Computed values

When Sc4AsS4 (C2/m) (uniaxial [100] strain of +4.5%, laterally clamped) is calculated with HSE06 hybrid DFT, the theoretical band gap E_g is 0.00 eV.
When MgSn4Se5 (R-3m) is calculated with r2SCAN meta-GGA, the theoretical band gap E_g is 0.00 eV.
We ran r2SCAN50 on thortveitite-type Sc2Ge2O7 (C2/m) (at 3 GPa) and found that its theoretical band gap E_g is 9.94 eV.
When P2TeSe8 (C2/m) is calculated with DFT-LDA, the theoretical band gap E_g is 0.00 eV.
We ran HSE06 hybrid DFT on Au2WS4 (I-42m) and found that its theoretical band gap E_g is 1.20 eV.
We ran HSE06 hybrid DFT on Pb3Zn2Se2Te3 (R3m) and found that its theoretical band gap E_g is 0.65 eV.
When Zr2V2SiGe (I4mm) is calculated with r2SCAN meta-GGA, the theoretical band gap E_g is 0.00 eV.
We ran TPSSh on Mg4Sn3GeAs8 (P1) and found that its theoretical band gap E_g is 1.34 eV.
When C7H5Br2NO2 (P-1) (at a pressure of 2 GPa) is calculated with DD-RSH-CAM, the theoretical band gap E_g is 4.84 eV.
We ran DFT-LDA on CoNi3Al2 (Pmmm) (spins 120° spiral) and found that its theoretical band gap E_g is 0.00 eV.
We ran MVS on Bi3SbTe6 (R-3m) (at a pressure of 2 GPa) and found that its theoretical band gap E_g is 0.68 eV.
When Pb2CdBr6 (P-31m) (-1% [11-20] uniaxial strain) is calculated with DFT-LDA, the theoretical band gap E_g is 2.56 eV.